Computed values

amorphous InGaZnO₄ with a low mass density of 5.53 g cm⁻³, Zn atom (bonded to 4 O; 3.61 Å from the defect) at interstitial H (charge +1; as a hydroxyl; nearest metals In at 2.6 Å, In at 2.6 Å, In at 2.7 Å, Ga at 2.8 Å and Ga at 2.8 Å) by r2SCAN meta-GGA (remark: such values missed their lab check; a learned potential made the glass; includes a lasting rearrangement of the glass) → quadrupole coupling C_Q of ⁶⁷Zn 32.0 MHz, field-gradient asymmetry η 0.56